CuAlTeS (Cc) by r2SCAN meta-GGA → shear elastic modulus 32 GPa, modulus of elasticity 84 GPa
YB6 (yttrium hexaboride) (Pm-3m, #221), (111)-oriented surface by r2SCAN meta-GGA → specific surface energy 1.42 J m-2
Ta3C2N (P63/mmc, #194) by r2SCAN meta-GGA → ρ 14.62 g/cm3, cohesive energy 8.21 eV per atom, total density of states (TDOS) at EF 0.143 per eV per atom
YCuO3 (Cmme, #67) by r2SCAN+U → ΔHf -2.25 eV per atom
Sr3MgSi2O8 (tristrontium magnesium disilicate) (C2/c, #15), temperature: 300 by Boltzmann equation in the hybrid HSE06 → mean phonon thermal conductivity at room temperature from Boltzmann transport with the HSE06 hybrid functional 1.73 W/mK, lattice thermal conductivity along the least conductive direction at room temperature (BTE, HSE06) 1.63 W/mK, κL,max/κL,min at room temperature (HSE06, BTE) 1.19, average phonon broadening relative to mode frequency at room temperature from the BTE with the HSE06 hybrid functional 4.37 %, relative weight of the Wigner coherence term in κ_lat at room temperature (BTE with the HSE06 hybrid functional) 33.82 %
lepidocrocite (iron(III) oxyhydroxide) (Cmc21, #36) by HSE06 hybrid DFT → computed direct band gap 3.55 eV
WSi2 (tungsten silicide) (C222, #21) by DFT (PBEsol) → E_hull (compound itself excluded from the hull) 21 meV atom⁻¹, total density of states (TDOS) at EF 0.07 per eV per atom
Pb3GeTe4 (I-43m, #217) by r2SCAN+rVV10 → magnetic moment per atom 0.00 Bohr magnetons per atom